Computed values

Calculations on an N atom (in C3H10AlN; bonded to 3 C and Al) of reacted AlH3(NMe3) (split into C3H11AlN (on Co and Si) and H (on Co)) on bare CoSi2(111), ending in a Si-Co-Si trilayer (coverage 0.91 per nm²) with r2SCAN+rVV10 (remark: other products may be lower) yield a length of the N–C bond of 1.48 Å, a length of the N–Al bond of 2.04 Å and a vertical position with respect to the top non-H surface atom prior to adsorption of 3.3 Å.
With r²SCAN, we obtain for the N-N pair (Nᵢ–Nᵢ) in 4H-SiC (4H polytype, 0 charge state, C1 symmetry) a d_min(N–C) at the defect of 1.431 Å, a 2nd shortest d(N–C) at the defect of 1.459 Å and a total spin magnetic moment of 0 μ_B.
With r2SCAN+rVV10, we obtain for an N atom (in C8H25N4Sn; bonded to 2 C and Sn; one of 2 alike) of reacted Sn(NMe2)4 (turned into C8H25N4Sn (with H from the slab, on O)) on a-SiO₂ (4.1 OH/nm²) (adsorbate coverage of 0.69 per nm²) (remark: one small patch, and a learned potential made the glass; the surface is metastable, as it has a lower form; other products may be lower) a length of the N–C bond of 1.45 Å, a length of the N–Sn bond of 2.05 Å and a vertical position with respect to the top non-H surface atom prior to adsorption of 1.6 Å.
With r2SCAN+rVV10, we obtain for an N atom (in C6H16NSi; bonded to 2 C and Si) of reacted SiH3(NiPr2) (split into C6H16NSi (on Mo) and H (on Mo)) on clean Mo(110) (adsorbate coverage of 0.89 per nm²) (remark: other products may be lower) a length of the N–C bond of 1.47 Å, a length of the N–Si bond of 1.70 Å and a vertical position with respect to the top non-H surface atom prior to adsorption of 3.5 Å.